Computed values

| Crystal | Symmetry | Theory | Real part ε1 of the complex permittivity for 633 nm light | Imaginary part of the dielectric constant at a wavelength of 633 nm |
|---|---|---|---|---|
| scandium ruthenium rhodium germanide (ScRuRhGe) | F-43m, cubic | r2SCAN | 10 | 25 |
| ZrTaRu intermetallic | Cmcm, orthorhombic | r2SCAN | 5.6 | 37 |
| Y8Si3Te3S | R-3m | r2SCAN+rVV10 | 4.5 | 13 |
| TaNiCu intermetallic | P-6m2, hexagonal | r2SCAN | 7.6 | 30 |
| ScTiGa6 intermetallic | P4/mmm, tetragonal | r2SCAN | 3.1 | 31 |
| scandium niobium carbide (ScNb2C2) | C2/c, monoclinic | r2SCAN | 0.18 | 16 |
| Pd4Pt3Ga intermetallic | C2/m, monoclinic | r2SCAN | -14 | 22 |
| V7W6 intermetallic | R-3m, rhombohedral | r2SCAN | 7.9 | 32 |
| Ta4GeC2S | P-6m2 | r2SCAN | -8.8 | 22 |
| Nb5Mo3 intermetallic | P4/mmm, tetragonal | r2SCAN | -3.3 | 27 |
| Cu2Au6Ga intermetallic | P4_2/mnm, tetragonal | r2SCAN | -13 | 6.1 |
| La3SnN | Pm-3m | r2SCAN+rVV10 | 4.2 | 14 |
| rhodium telluride (Rh2Te) | Pnma, orthorhombic | r2SCAN | 7.4 | 21 |
| La3CoIn intermetallic | C2/m, monoclinic | r2SCAN | -2.2 | 24 |
| ZrNiPdAl5 intermetallic | I4mm, tetragonal | r2SCAN | 2.6 | 24 |
| strontium platinum gold nitride (Sr2PtAuN) | P4/mmm, tetragonal | r2SCAN | -1.9 | 4.2 |